DFT results

Calculations on zircon ErVO$_4$ with DFT (r2SCAN) yield a ΔH$_f$ of -3.3 eV per atom.
With DFT (r2SCAN), we obtain for intermetallic La$_{11}$Ru$_4$Cd$_9$ [Cmmm] a ΔH$_f$ of -0.4 eV per atom.